Computed values

- Y-Au-Zn compound YAu₂Zn₂ in I4/mmm, no. 139, Au-197 Moessbauer spectrometry: DFT-r2SCAN Au quadrupole splitting -2.30 mm/s, main component Vzz of the EFG tensor at Au -21.6 ×10²¹ V/m², Au-site field-gradient asymmetry parameter 0.00
- Ba-Ir-Sn compound Ba₃Ir₂Sn₄ in C2/m, no. 12, Ir-193 Moessbauer spectrometry: DFT-r2SCAN Ir quadrupole splitting 1.68 mm/s, main component Vzz of the EFG tensor at Ir 10.9 ×10²¹ V/m², Ir-site field-gradient asymmetry parameter 0.05
- Mg-Au-Zn compound Mg₃Au₂Zn₂ in Cmmm, no. 65, Au-197 Moessbauer spectrometry: DFT-r2SCAN Au quadrupole splitting -1.30 mm/s, main component Vzz of the EFG tensor at Au -12.2 ×10²¹ V/m², Au-site field-gradient asymmetry parameter 0.17
- AuAgC₄S₄O₁₂F₁₂ in C2/c, no. 15, Au-197 Moessbauer spectrometry: r²SCAN+rVV10 Au quadrupole splitting -1.35 mm/s, main component Vzz of the EFG tensor at Au -12.3 ×10²¹ V/m², Au-site field-gradient asymmetry parameter 0.48
- Mg-Ir-In compound MgIrIn₄ in I4/mcm, no. 140, Ir-193 Moessbauer spectrometry: DFT-r2SCAN Ir quadrupole splitting 1.33 mm/s, main component Vzz of the EFG tensor at Ir 8.63 ×10²¹ V/m², Ir-site field-gradient asymmetry parameter 0.00
- barium palladium gold antimonide (Ba₂Pd₄AuSb₃) in P4̄m2, no. 115, Au-197 Moessbauer spectrometry: DFT-r2SCAN Au quadrupole splitting 1.67 mm/s, main component Vzz of the EFG tensor at Au 15.8 ×10²¹ V/m², Au-site field-gradient asymmetry parameter 0.00
- barium palladium gold antimonide (Ba₂Pd₆AuSb) in C2/m, no. 12, Au-197 Moessbauer spectrometry: DFT-r2SCAN Au quadrupole splitting -4.46 mm/s, main component Vzz of the EFG tensor at Au -41.6 ×10²¹ V/m², Au-site field-gradient asymmetry parameter 0.24
- PdAuGa4 in I41/amd, 197Au Mössbauer spectrum: DFT-r2SCAN Au quadrupole splitting 0.19 mm/s, main component Vzz of the EFG tensor at Au 1.83 ×10²¹ V/m², Au-site field-gradient asymmetry parameter 0.00
- Pd6AuSn2 in C2/m, 197Au Mössbauer spectrum: DFT-r2SCAN Au quadrupole splitting -0.31 mm/s, main component Vzz of the EFG tensor at Au -2.71 ×10²¹ V/m², Au-site field-gradient asymmetry parameter 0.75
- La-Ir-In compound La₂Ir₂In in C2/c, no. 15, Ir-193 Moessbauer spectrometry: DFT-r2SCAN Ir quadrupole splitting 4.64 mm/s, main component Vzz of the EFG tensor at Ir 28.0 ×10²¹ V/m², Ir-site field-gradient asymmetry parameter 0.69
- La-Ir-Au-Al compound LaIrAuAl₅ in Imm2, no. 44, Ir-193 Moessbauer spectrometry: DFT-r2SCAN Ir quadrupole splitting 0.12 mm/s
- Ta-Ir-Au compound Ta₅Ir₄Au in P4/mmm, no. 123, Au-197 Moessbauer spectrometry: DFT-r2SCAN Au quadrupole splitting -2.42 mm/s, main component Vzz of the EFG tensor at Au -22.8 ×10²¹ V/m², Au-site field-gradient asymmetry parameter 0.00
- Nb-Ru-Au compound NbRuAu in Cmcm, no. 63, Au-197 Moessbauer spectrometry: DFT-r2SCAN Au quadrupole splitting -0.38 mm/s, main component Vzz of the EFG tensor at Au -3.13 ×10²¹ V/m², Au-site field-gradient asymmetry parameter 0.93
- NiAuSe4 in P2/m, 197Au Mössbauer spectrum: DFT-r2SCAN Au quadrupole splitting 2.58 mm/s, main component Vzz of the EFG tensor at Au 23.8 ×10²¹ V/m², Au-site field-gradient asymmetry parameter 0.36
- calcium iridium gold carbide (Ca₂IrAuC) in P4/mmm, no. 123, Au-197 Moessbauer spectrometry: DFT-r2SCAN Au quadrupole splitting 0.57 mm/s, main component Vzz of the EFG tensor at Au 5.42 ×10²¹ V/m², Au-site field-gradient asymmetry parameter 0.00
- Zr-Mn-Ir compound Zr₂MnIr₃ in R3̄m, no. 166, Ir-193 Moessbauer spectrometry: DFT-r2SCAN Ir quadrupole splitting -3.28 mm/s, main component Vzz of the EFG tensor at Ir -20.6 ×10²¹ V/m²